First-principles data

Calculations on B trapped at a vacancy of Si in TiSi2 (Fddd) with r2SCAN meta-GGA (remark: not checked against measurements) yield a log10 of the vacancy concentration per host atom required to trap 50% of the B at 100 °C of -18.2, a log10 of the vacancy concentration per host atom required to trap 50% of the B at 400 °C of -10.4 and a log10 of the vacancy concentration per host atom required to trap 50% of the B at 800 °C of -6.8.
Calculations on the bound vacancy–boron pair in metallic rhodium (Rh) (Fm-3m, no. 225) with RPBE on rescaled r2SCAN geometries (remark: not checked against measurements) yield a log10 of the vacancy concentration per host atom required to trap 50% of the B at 100 °C of -7.0, a log10 of the vacancy concentration per host atom required to trap 50% of the B at 400 °C of -4.4 and a log10 of the vacancy concentration per host atom required to trap 50% of the B at 800 °C of -3.3.
Calculations on B trapped at a vacancy of C in Ti2AlC (P63/mmc) with r2SCAN+rVV10 on rescaled r2SCAN geometries (remark: not checked against measurements) yield a log10 of the vacancy concentration per host atom required to trap 50% of the B at 100 °C of -26.5, a log10 of the vacancy concentration per host atom required to trap 50% of the B at 400 °C of -14.6 and a log10 of the vacancy concentration per host atom required to trap 50% of the B at 800 °C of -9.0.
With PBEsol on rescaled r2SCAN geometries, we obtain for the bound B–vacancy pair, with the vacancy on the Ti site, in titanium monocarbide (TiC) (Fm-3m, no. 225) (remark: not checked against measurements; the lone vacancy reconstructs, with host C displaced off the lattice sites) a log10 of the vacancy concentration per host atom required to trap 50% of the B at 100 °C of -35.8, a log10 of the vacancy concentration per host atom required to trap 50% of the B at 400 °C of -20.2 and a log10 of the vacancy concentration per host atom required to trap 50% of the B at 800 °C of -13.0.
Calculations on the bound B–vacancy pair, with the vacancy on the Ti site, in titanium mononitride (TiN) (Fm-3m, no. 225) with r2SCAN+rVV10 on rescaled r2SCAN geometries (remark: not checked against measurements) yield a log10 of the vacancy concentration per host atom required to trap 50% of the B at 100 °C of -55.1, a log10 of the vacancy concentration per host atom required to trap 50% of the B at 400 °C of -30.6 and a log10 of the vacancy concentration per host atom required to trap 50% of the B at 800 °C of -19.3.
Calculations on the bound B–vacancy pair, with the vacancy on the Al site, in nickel monoaluminide (NiAl) (Pm-3m, no. 221) with RPBE on rescaled r2SCAN geometries (remark: not checked against measurements; the lone vacancy reconstructs, with one Ni atom moved from its own site to a site of Al) yield a log10 of the vacancy concentration per host atom required to trap 50% of the B at 100 °C of -33.8, a log10 of the vacancy concentration per host atom required to trap 50% of the B at 400 °C of -18.8 and a log10 of the vacancy concentration per host atom required to trap 50% of the B at 800 °C of -11.9.
With r2SCAN+rVV10 on rescaled r2SCAN geometries, we obtain for B trapped at a vacancy of Si in NiSi (Pnma) (remark: not checked against measurements) a log10 of the vacancy concentration per host atom required to trap 50% of the B at 100 °C of -35.3, a log10 of the vacancy concentration per host atom required to trap 50% of the B at 400 °C of -19.9 and a log10 of the vacancy concentration per host atom required to trap 50% of the B at 800 °C of -12.8.